At the r²SCAN level, Tb3Ir3Ga8 (Immm) shows a bulk elastic modulus of 111 GPa.

According to r²SCAN, NaSr2Ge3O8(OH) (P-1) has a bulk elastic modulus of 70 GPa.

According to r2SCAN+rVV10, ZrNbGa (I4/mmm) has a bulk elastic modulus of 142 GPa.

According to r2SCAN+rVV10, NiAl31Bi16P16 (C2) has a bulk elastic modulus of 66 GPa.

At the r²SCAN level, Ta2GeC (P63/mmc) shows a bulk elastic modulus of 225 GPa.

At the r²SCAN level, LaNbN2 (P63/mmc) shows a bulk elastic modulus of 214 GPa.

According to r²SCAN, La2NiGa (P21/m) has a bulk elastic modulus of 57 GPa.

At the r²SCAN level, ZrFe4Al (F-43m) shows a bulk elastic modulus of 132 GPa.

According to r²SCAN, TaMo8 (I4/mmm) has a bulk elastic modulus of 266 GPa.

At the PBEsol level, MgNiIn (Fddd) shows a bulk elastic modulus of 88 GPa.

According to r²SCAN, MnNbO4 (P-1) has a bulk elastic modulus of 163 GPa.

According to r2SCAN+rVV10, PaB12 (Fm-3m) has a bulk elastic modulus of 249 GPa.

At the r2SCAN+rVV10 level, Bi2In2Se5 (P-3m1) shows a bulk elastic modulus of 40 GPa.

According to r²SCAN, TmRuZn (Pnma) has a bulk elastic modulus of 118 GPa.

At the r²SCAN level, ScRuP (P-62m) shows a bulk elastic modulus of 186 GPa.

At the PBEsol level, L12 La3In shows a bulk elastic modulus of 44 GPa.